Calculations on a Si atom (in SiH3; bonded to 3 H, and to Si of the surface) of the adsorbed product of the step Si-H* + SiH3(NiPr2) → Si-SiH3* + HNiPr2 on hydrogen-passivated Si(110) surface with one H per outermost Si atom (adsorbed at a surface density of 0.80 × 10¹⁴ per cm²) with PBEsol ΔSCF on r2SCAN+rVV10 geometries (remark: not checked against measurements; the product may have lower forms) yield a Si 2p3/2 core-level shift with respect to gaseous SiH3(NiPr2) (its Si bound to 3 H and N) of -1.65 eV.